DFT results

r2SCAN+rVV10 run on slab model of the tetragonal HfO2 (101) surface (P42/nmc, free-standing, 5 cation layers), indexing cell: 3.6 × 3.6 × 5.2 Å, surface substitution: O → 2 F, count on each face: 4 per 45 Å² cell (remark: not checked against measurements; it may have no barrier to the lower form; only metastable) finished: surface stress component parallel to the 7.13 Å lattice vector (positive = tensile) = -1.34 N/m, surface stress f_⊥ (perpendicular to the 7.13 Å cell edge, positive for tension) = -0.57 N/m, shear surface stress abs(f_12) (axis 1 along the 7.13 Å lattice vector) = 0.03 N/m